{"formula": "Cs1 O6 Se2", "sg": "Fd-3m, no. 227", "xc": "PBE", "Debye temperature from elastic constants [K]": 544.2}
{"formula": "Ge2 N4 Si1", "sg": "P21/m, no. 11", "case": "(001) biaxial strain, ε = -0.75%", "xc": "SevenNet-l3i5 (machine-learned potential)", "strain energy Es [meV/atom]": 1.474, "mean in-plane normal stress in the tension-positive convention [GPa]": -2.591}
{"formula": "Cu1 Hf1 N2", "sg": "P3m1, no. 156", "xc": "PBE", "volume per atom [Å3/atom]": 12}
{"formula": "Ag1 Au2 Pd1", "sg": "F-43m, no. 216", "xc": "PET-OMat-S (machine-learned potential)", "remark": "doubtful: the cell is unstable against strain in DFT", "elastic constant C11 [GPa]": 114.8, "elastic constant C12 [GPa]": 132.9, "elastic constant C44 [GPa]": 68.75}
{"formula": "ordered Al1.5Ga0.5O3", "sg": "R3, no. 146", "xc": "PBE", "volume per atom [Å3/atom]": 9}
{"formula": "L12-ordered Fe3Pt", "xc": "PBE", "average DOS within approximately ±0.2 eV of the Fermi level [states/eV per atom]": 1.126, "average Fermi velocity [10⁵ m/s]": 3.178, "spin polarization ratio near the Fermi energy [%]": -44.40, "largest local spin magnetic moment μ_spin [μ_B]": 2.676, "experiment": "ordered moment 2.7 μB (ordered fcc, for Fe)"}
{"formula": "O2 Sn1 Zn1", "sg": "P4mm, no. 99", "xc": "rVV10", "elastic constant C11 [GPa]": 92.12, "elastic constant C12 [GPa]": 85.74, "elastic constant C13 [GPa]": 12.38, "elastic constant C33 [GPa]": 20.41, "elastic constant C44 [GPa]": -3.74}
{"formula": "Co1 Mn1", "sg": "Pm-3m, no. 221", "case": "(111) biaxial strain, ε = -3%", "xc": "LDA", "average DOS within approximately ±0.2 eV of the Fermi level [states/eV per atom]": 1.073, "average Fermi velocity [10⁵ m/s]": 2.673, "spin polarization ratio near the Fermi energy [%]": 74.47, "largest local spin magnetic moment μ_spin [μ_B]": 2.435, "strain energy Es [meV/atom]": 31.50, "mean in-plane normal stress in the tension-positive convention [GPa]": -16.08}
{"formula": "InCl3", "case": "sheet", "xc": "HSE06", "valence band maximum below the vacuum level [eV]": 9.1}
{"formula": "grattarolaite (Fe3PO7)", "sg": "R3m, no. 160", "xc": "LDA", "remark": "not the ground state", "net magnetic moment μ [Bohr magnetons per atom]": 1.4}
{"formula": "ordered In0.5Sc0.5N", "sg": "P-4m2, no. 115", "xc": "PET-OMAD-S (machine-learned potential)", "formation energy [eV/atom]": -0.9}
{"formula": "Cu1 O1", "case": "freestanding sheet", "xc": "PBEsol", "remark": "doubtful", "average DOS within approximately ±0.2 eV of the Fermi level [states/eV per atom]": 0.656}
{"formula": "Al1 Ga4 In1 P6", "sg": "R3, no. 146", "case": "(0001) biaxial strain, ε = +2%", "xc": "r2SCAN+D3(BJ)", "volume per atom [Å3/atom]": 22}
{"formula": "Si4 Ta2 Ti1 V1", "sg": "Pmm2, no. 25", "xc": "r2SCAN", "average DOS within approximately ±0.2 eV of the Fermi level [states/eV per atom]": 0.415}
{"formula": "Cl3 P3 Pb2 Ti2", "sg": "P-6m2, no. 187", "xc": "WC", "average DOS within approximately ±0.2 eV of the Fermi level [states/eV per atom]": 0.404}
{"formula": "Nb1 S7 Se1 Ta3", "sg": "P3m1, no. 156", "case": "(0001) biaxial strain, ε = -1.5%", "xc": "PBE+D3(BJ)", "strain along the (0001) plane normal [%]": 0.763}
{"formula": "In1 La2 Ni1 Sb4", "sg": "P-4m2, no. 115", "xc": "r2SCAN", "average DOS within approximately ±0.2 eV of the Fermi level [states/eV per atom]": 0.240}
{"formula": "As2 O1 Te2", "sg": "P4/nmm, no. 129", "case": "at 6 GPa", "xc": "PBE+D3(BJ)", "calculated energy gap [eV]": 0.0}
{"formula": "Ga1 O4 Pb1 Y1", "sg": "I4mm, no. 107", "xc": "r2SCAN", "remark": "doubtful: it includes the strain energy of another functional's geometry", "formation energy [eV/atom]": -2.3}
{"formula": "Ba1 Br1 I1", "sg": "F-43m, no. 216", "xc": "PBEsol", "remark": "without LO-TO splitting", "top zone-centre optical mode [cm⁻¹]": 95}
{"formula": "SrCaHfZrO6", "sg": "F-43m", "case": "at 3 GPa", "xc": "HSE06@PBE", "calculated energy gap [eV]": 5.4}
{"formula": "Eu2 Ga8 Mn1", "sg": "P4/mmm, no. 123", "xc": "PBE+U", "largest local spin magnetic moment μ_spin [μ_B]": 6.670}
{"formula": "C5 Ge1 Si6", "sg": "P31m, no. 157", "case": "(0001) biaxial strain, ε = -2%", "xc": "PBE", "cell parameter a [angstrom]": 5.485, "lattice parameter c [angstrom]": 5.339, "theoretical density [g/cc]": 3.596, "mean nearest-neighbour distance [angstrom]": 1.929, "shortest Ge–neighbor distance in the first coordination shell [angstrom]": 2.247, "d_max from Ge to its first coordination shell [angstrom]": 2.288}
{"formula": "ZrFeAuIn", "sg": "P4mm", "xc": "PBE", "volume per atom [Å3/atom]": 18}